DFT results

monoclinic ZrRb2Cl2Br4 (space group C2/m) by DFT (r2SCAN) -> average Zr-site bond length (6 nearest neighbors) 2.582 angstrom
Zr4S5Se3 (space group Cm) by r²SCAN+D3(BJ) -> average Zr-site bond length (6 nearest neighbors) 2.632 angstrom
monoclinic Zr2SSe3 (space group Pm) by r²SCAN+D3(BJ) -> average Zr-site bond length (6 nearest neighbors) 2.658 angstrom
monoclinic ZrHfO4 (space group C2/m) by DFT (r2SCAN) -> average Zr-site bond length (6 nearest neighbors) 2.096 angstrom
ZrSSe (space group C2/m) by r²SCAN+rVV10 -> average Zr-site bond length (6 nearest neighbors) 2.629 angstrom
ZrSn3S6Se2 (space group C2/m) by DFT (r2SCAN) -> average Zr-site bond length (6 nearest neighbors) 2.636 angstrom
monoclinic Zr3S4Se2 (space group Cm) by r²SCAN+rVV10 -> average Zr-site bond length (6 nearest neighbors) 2.608 angstrom
monoclinic ZrSeTe (space group C2/m) by r²SCAN+rVV10 -> average Zr-site bond length (6 nearest neighbors) 2.799 angstrom
monoclinic Zr2HfGeO8 (space group C2/m) by DFT (r2SCAN) -> average Zr-site bond length (6 nearest neighbors) 2.094 angstrom